Computed values

Crystal; Symmetry; System; Method; Remark; Result
Mo₂ZnC; No. 166; -; GGA-PBEsol; -; bulk modulus 189 GPa
Hg₅SnSe₄Te₂; No. 25; -; DFT-LDA; doubtful: it includes the strain energy of another functional's geometry; E_form 0.0 eV atom⁻¹
CaLaAgSe₃; No. 11; -; HSE; -; "onset of the high-absorption region (α ≥ 10/μm) 3.174 eV; optical reflectance for 589 nm light 22.20 %; n(589 nm) 2.782; imaginary part of the refractive index at 589 nm 0.011; n(193 nm) 2.208; imaginary part of the refractive index at 193 nm 1.738"
Pb₂CaNSb; No. 123; -; PET-OMat-S (machine-learned potential); -; bulk modulus 55 GPa
B₂SbAs; No. 8; Cm-ordered, unlike-pair fraction 50%; HSEsol; -; theoretical bandgap 1.2 eV
ordered ZnTe₀.₃₇₅Se₀.₆₂₅; No. 8; -; rVV10; -; bulk modulus 28 GPa
WAu₄; No. 87; ε_[100] = -2%, uniaxial; r²SCAN; doubtful: the average over energy may be far from the value at the Fermi level itself, and can even change the other way; mean density of states in a window of roughly ±0.2 eV centred on EF 0.872 states/eV per atom
LiCoSi₂O₆; No. 146; -; SOGGA; -; CBM effective mass 2.84 m0
SnPb₃Se₂Te₂; No. 65; -; GGA-PBEsol; -; E_form -0.4 eV atom⁻¹
Na₆AsPS₈; No. 6; ε_[001] = +1%, uniaxial; SG4; doubtful; CBM effective mass 1.89 m0
Pd2CuAl; P4/mmm; -; HSE; -; theoretical bandgap 0.0 eV
W₅Se₂; No. 139; -; GFN1-xTB (tight binding); doubtful: it relaxed to a cell whose proportions differ from the given one's by over 8%; mean atomic volume 18 Å³/atom
LiNbRhTl; No. 216; -; optB88-vdW; -; "hole effective mass (harmonic mean over directions) 0.300 m0; Hill shear modulus 49.22 GPa; Young's modulus (Voigt–Reuss–Hill average) 131.8 GPa; C11 175.9 GPa; C12 116.1 GPa"
MnPtGa2; P4/mmm; -; WC; not the ground state; mean atomic volume 14 Å³/atom
TiAuAg; No. 107; with the lattice vectors of ScAuAg; optB86b-vdW+SOC; -; magnetization M 0.2 μ_B/atom
BeZnSeTe; No. 25; -; r²SCAN; -; mean atomic volume 23 Å³/atom